PBEsol+D3(BJ) predicts that the (111) surface of K2GeF6 (Fm-3m) (14.2 Å film) has a theoretical VBM–CBM gap of 6.38 eV.
When bulk Ga2S3 (Cc) is measured, the band gap is 3.4 eV. HSEsol predicts that the (010) surface of Ga2S3 (Cm) (5.5 Å film) has a theoretical VBM–CBM gap of 2.23 eV.
HISS gives the (110) surface of Ba5Sr4Mg (P4/mmm) (12.3 Å film) a theoretical VBM–CBM gap of 0.00 eV.
DFT-HSE06 gives TiWO$_5$ (010) (Cm) (slab thickness = 3.8 Å) a theoretical VBM–CBM gap of 4.27 eV.
DFT (LDA) predicts that Sc$_3$O (11$\bar{2}$0) (P6$_3$22) (slab thickness = 13.9 Å) has a theoretical VBM–CBM gap of 0.00 eV.
Experiment gives bulk CdS (phase not stated) a band gap of 2.4 eV (bulk crystal). HSE12s gives the (11$\bar{2}$0) surface of cadmium sulfide (CdS) (R3m) (slab thickness = 8.2 Å) a theoretical VBM–CBM gap of 2.86 eV.
DFT-HSE06 gives a slab model of the (100) surface of MgHfBi (~11 Å thick ({110} of the parent tetragonal lattice), outermost Mg replaced by Cd) a theoretical VBM–CBM gap of 0.00 eV.
DFT (LDA) gives a (100) film of Mg2TaN3 (about 10 Å thick ({11-20} on the underlying hexagonal axes), with Cd for the outermost Mg) a theoretical VBM–CBM gap of 1.64 eV.
HISS predicts that PbSnSe$_2$ (Cmmm) has a theoretical VBM–CBM gap of 0.23 eV.
DFT (LDA) predicts that ordered CdS$_{0.5}$Se$_{0.5}$ (100) (Pmmn) (slab thickness = 9.7 Å) has a theoretical VBM–CBM gap of 0.00 eV.
Measurements on bulk CdO (Fm-3m) find an optical gap of 2.5 eV. DFT-HSE06 predicts that the (10$\bar{1}$0) surface of cadmium oxide (CdO) (P6$_3$/m) (slab thickness = 12.3 Å) has a theoretical VBM–CBM gap of 1.70 eV.
DFT-PBEsol predicts that ordered BeHg$_{0.5}$Zn$_{0.5}$S$_2$ (010) (Cm) (slab thickness = 3.7 Å) has a theoretical VBM–CBM gap of 2.95 eV.
DFT-HSE06 predicts that RhCu$_4$Al$_5$ (110) (P4/m) (slab thickness = 4.6 Å) has a theoretical VBM–CBM gap of 0.00 eV.
DFT-HSE06 gives a (100) film of BaIn3Bi (about 7 Å thick, with Ga for the outermost In) a theoretical VBM–CBM gap of 0.00 eV.
r2SCAN+SOC gives NaHgSe (C2/m) a theoretical VBM–CBM gap of 1.90 eV.
DFT-HSE06 gives CaPdAuAg (100) (I$\bar{4}$m2) (slab thickness = 8.3 Å) a theoretical VBM–CBM gap of 0.00 eV.